{"compound": "Ca2RbBr5", "space_group": "Immm", "method": "r²SCAN+rVV10 shifted to the HSE06 gap", "static refractive index n(0)": 1.80, "high-frequency dielectric constant": 3.24, "real part of the complex refractive index at 589 nm": 1.84, "birefringence in the long-wavelength limit": 0.027, "birefringence Δn at 589 nm": 0.031, "Abbe number": 33}
{"compound": "ZnPrSbO", "space_group": "P4/nmm", "method": "r²SCAN shifted to the HSE06 gap", "static refractive index n(0)": 3.20, "high-frequency dielectric constant": 10.2, "real part of the complex refractive index at 589 nm": 3.72, "birefringence in the long-wavelength limit": 0.174, "birefringence Δn at 589 nm": 0.358, "absorption threshold for vertical transitions at α = 1 μm⁻¹ [eV]": 2.58}